crystal & symmetry & case & method & remark & result \\
\hline
SbAs$_{5}$S$_{3}$Se$_{6}$ & Cm, monoclinic & +3% [100] uniaxial strain & vdW-DF-cx & - & hole conductivity effective mass (directional harmonic mean) 0.365 m₀ \\
Al$_{6}$Ge$_{5}$ & R-3c, rhombohedral & - & r2SCAN meta-GGA & - & hole conductivity effective mass (directional harmonic mean) 0.312 m₀; G$_{VRH}$ 50.12 GPa; Hill Young's modulus E$_{H}$ 123.0 GPa; single-crystal elastic constant C11 141.2 GPa; single-crystal elastic constant C12 38.79 GPa \\
C10H8 & P21/c & at 0.5 GPa & HSE06+D3 & doubtful & hole conductivity effective mass (directional harmonic mean) 2.362 m₀ \\
RbCuF$_{6}$ & R-3m, rhombohedral & with the lattice vectors of RbAgF$_{6}$ & MGGAC & doubtful & hole conductivity effective mass (directional harmonic mean) 5.737 m₀ \\